DFT results

Q: What does a mean-field microkinetic model on rev-vdW-DF2 (worse than guessing on published processes) give for thermal ALD of Ni2Si on Ni-terminated δ-Ni2Si(100) (axes b < a < c) from Ni(PF3)4, then SiH4, then H2 (doses: 10 Pa for 2 s then 100 Pa for 10 s then 100 Pa for 10 s, with 5 s purges) (remark: this model missed its lab check; growth from the precursor alone may be false; saturation is unsure, as dense layers rebuild the surface; unlimited, CVD-like growth from an endless supply of gas, off the film's composition)?
A: The net GPC (Ni, 200 °C) is 0.54 atoms/nm², the net GPC (Si, 200 °C) is 1.1 atoms/nm², the net GPC (Ni, 300 °C) is 0.55 atoms/nm², the net GPC (Si, 300 °C) is 1.1 atoms/nm², the net GPC (Ni, 400 °C) is 0.51 atoms/nm² and the net GPC (Si, 400 °C) is 1.0 atoms/nm².

Q: What does a mean-field microkinetic model on optB88-vdW//rev-vdW-DF2 (worse than guessing on published processes) give for thermal ALD of NiSi on Ni/Si-terminated NiSi(111) from Ni(Me-amd)2, then SiH3Cl (doses: 10 Pa for 2 s then 100 Pa for 10 s, with 5 s purges, Me-amd: N,N'-dimethylacetamidinate) (remark: this model missed its lab check; growth from the precursor alone may be false; the precursor already loosens a ligand as it lands; the model has no sink for the precursor's carbon, so any that stays limits growth; unlimited, CVD-like growth from an endless supply of gas, off the film's composition, with solid C favoured)?
A: The net GPC (Ni, 300 °C) is 2.7 atoms/nm² and the net GPC (Si, 300 °C) is 0.028 atoms/nm².

Task: estimate the a mean-field microkinetic model on optB88-vdW//rev-vdW-DF2 (worse than guessing on published processes) result for thermal ALD of NiSi2 on Si-terminated NiSi2(111) from NiCl2, then SiCl4, then H2 (doses: 10 Pa for 2 s then 100 Pa for 10 s then 100 Pa for 10 s, with 5 s purges) (remark: this model missed its lab check; growth from the precursor alone may be false; some by-products' volatility is assumed; saturation is unsure, as dense layers rebuild the surface; unlimited, CVD-like growth from an endless supply of gas, off the film's composition).
Answer: net GPC (Ni, 400 °C) 5.7 atoms/nm² and net GPC (Si, 400 °C) 0.022 atoms/nm²